DFT results

| Formula | Symmetry | System | Functional | Remark | Result |
|---|---|---|---|---|---|
| monoclinic Hf4Ni3PdTi4 | Pm | - | TASK | - | density of states within about 0.4 eV of the Fermi level 0.725 states/eV per atom |
| famatinite-type Cu3SbSe4 | - | arsenic at the antimony position, on 1 of 4 sublattice sites | HSE06 | doubtful: the average over energy may be far from the value at the Fermi level itself, and can even change the other way | density of states within about 0.4 eV of the Fermi level 0.123 states/eV per atom |
| orthorhombic AlCu3 | Pmmn | - | HSE06 | - | density of states within about 0.4 eV of the Fermi level 0.242 states/eV per atom |
| cubic AuSnZr6 | Pm-3 | gallium at the tin position, on 1 of 4 sublattice sites | r²SCAN+D3(BJ) | - | density of states within about 0.4 eV of the Fermi level 0.788 states/eV per atom |
| LaPd3In2 | P63/mmc | Cd substituting for In, 25% Cd | LDA | - | density of states within about 0.4 eV of the Fermi level 0.528 states/eV per atom |
| tetragonal In3NiSc4 | P4/mmm | - | r²SCAN | - | density of states within about 0.4 eV of the Fermi level 0.531 states/eV per atom; spin polarisation near the Fermi level 21.44 %; largest spin moment on one atom 0.432 μB |
| tetragonal MgPd6Ta | P4/mmm | copper at the magnesium position, on 1 of 4 sublattice sites | PBEsol | - | density of states within about 0.4 eV of the Fermi level 0.579 states/eV per atom |
| rhombohedral Co8Ge5Si3 | R3 | neutral silicon-on-germanium antisite defect (site 3 of 3), supercell of 32 atoms | PBEsol | - | density of states within about 0.4 eV of the Fermi level 0.542 states/eV per atom |
| tetragonal Al2MoW | P4mm | neutral molybdenum vacancy, supercell of 32 atoms | MS0 | - | density of states within about 0.4 eV of the Fermi level 0.479 states/eV per atom |
| IrO2 | P42/mnm | Na substituting for Ir, 1 in 8 | LAK | - | density of states within about 0.4 eV of the Fermi level 0.506 states/eV per atom |
| tetragonal Cu3Ga4La | P4/mmm | neutral copper-on-gallium antisite defect, supercell of 32 atoms | rev-vdW-DF2 | - | density of states within about 0.4 eV of the Fermi level 0.441 states/eV per atom |
| triclinic As5In6Sb | P-1 | sulfur at the arsenic position (site 2 of 3), on 1 of 10 sublattice sites | r²SCAN+D3(BJ) | - | density of states within about 0.4 eV of the Fermi level 0.391 states/eV per atom |
| trigonal AlCo8Nb3 | P3m1 | neutral cobalt-on-niobium antisite defect (next to 1 Al, 12 Co and 3 Nb), supercell of 36 atoms | r²SCAN | - | density of states within about 0.4 eV of the Fermi level 1.015 states/eV per atom; spin polarisation near the Fermi level -34.16 %; net spin moment of the cell 41.6 μB; largest spin moment on one atom 1.828 μB |
| monoclinic HfMoSi6Ti | P2 | - | BEEF-vdW | - | density of states within about 0.4 eV of the Fermi level 0.294 states/eV per atom |
| hexagonal GaMg2 | P6_3/mmc | calcium at the magnesium position, on 1 of 36 sublattice sites | r²SCAN+D3(BJ)-ATM | - | density of states within about 0.4 eV of the Fermi level 0.355 states/eV per atom |
| hexagonal CrV5 | P6_3/mmc | neutral vanadium vacancy (12-fold site), supercell of 36 atoms | HSE06 | - | density of states within about 0.4 eV of the Fermi level 0.480 states/eV per atom |